[PBEsol] tetragonal MgAg₂TiS₄ (magnesium silver titanium sulfide) (I4̄, No. 82): formation energy = -0.84 eV/atom
[LAK] rhombohedral ordered MgGa₀.₅Al₁.₅O₄ (R3m, No. 160) (remark: doubtful: it includes the strain energy of another functional's geometry): formation energy = -3.08 eV/atom
[LDA] Zr2TiC2 (C2/m) (remark: doubtful: it includes the strain energy of another functional's geometry): formation energy = -0.80 eV/atom
[r2SCAN] tetragonal CeSbTe (P4/nmm, No. 129) (remark: doubtful: the cell isn't fully relaxed): formation energy = -1.34 eV/atom
[LDA] monoclinic SrBiO₂Cl (P2₁/m, No. 11): mean electronic relative permittivity = 3.783, long-wavelength refractive index (mean over directions) = 1.945
[HSE06] CaNi2SiAs (I4mm): density of states within about 0.4 eV of the Fermi level = 0.420 states/eV per atom
[SCAN] LiC2HO2 (P-1), (010) surface, 9.4 Å film: ionization energy = 6.67 eV
[HISS] monoclinic Sn₂Si₆C₅Ge₃ (Pm, No. 6), neutral germanium-on-tin antisite (next to 2 C), cell size N_atoms = 32: density of states within about 0.4 eV of the Fermi level = 0.099 states/eV per atom
[AM05] monoclinic K₄HClBr₂ (P2/m, No. 10), selenium dopant on a chlorine site, on 1 of 4 sublattice sites (remark: doubtful: it includes the strain energy of another functional's geometry): substitution energy = 3.24 eV
[rev-vdW-DF2] tetragonal LaPt₂ZnSi (lanthanum platinum zinc silicide) (P4/nmm, No. 129), (100) facet, 6.3 Å slab (remark: doubtful: it includes the strain energy of another functional's geometry): surface energy = 1.33 J/m2
[HSE06] hexagonal InBiO₂ (indium bismuth oxide) (P6₃/mmc, No. 194), (101̄0) facet, 5.8 Å slab (remark: doubtful: it includes the strain energy of another functional's geometry): surface energy = 0.58 J/m2
[LDA] BaPd4B (Pnma), (001) surface, 17.9 Å film (remark: doubtful: it includes the strain energy of another functional's geometry): surface energy = 1.20 J/m2